Formula  Space group  Theory  Remark  Result
In2Te5  I4/m  DFT (r2SCAN)  -  mass density 5.702 g/cm3; average nearest-neighbor distance 2.865 Å; lattice parameter a 8.250 Å; lattice constant c 7.425 Å; mean In–neighbor distance (4 nearest neighbors) 2.835 Å
Cu2HgSnSe2Te2  Fmm2  PET-OMAD-S (machine-learned potential)  without LO-TO splitting  highest Γ-point phonon frequency 202 cm⁻¹
LaCuSi  I-4m2  r2SCAN+D4  doubtful: it includes the strain energy of another functional's geometry  E_f -0.61 eV per atom
MgScPt  Cmcm  MACE-MPA-0 (machine-learned potential)  -  GH 37.31 GPa; aggregate Young's modulus Y (VRH) 99.06 GPa; Poisson's ratio νH in the Hill approximation 0.328; longitudinal sound velocity vl (polycrystalline) 4.322 km s⁻¹; polycrystalline transverse sound velocity 2.188 km s⁻¹; elastic Debye temperature θD 274.7 K
Sn2SiSe6  R-3  r2SCAN+D3(BJ)  -  E_f -0.41 eV per atom
Ga2AlNP2  Imm2  N12  -  bulk modulus B 111 GPa
HfSnS2Te2  P3m1  HSE06+D3(BJ)  -  bulk modulus B 40 GPa
MgCd5HfO8  Immm  r2SCAN+D3(BJ)  doubtful: it includes the strain energy of another functional's geometry  mixing energy relative to Mg6HfO8 and Cd6HfO8 in the Fm-3m structure 27.10 meV atom⁻¹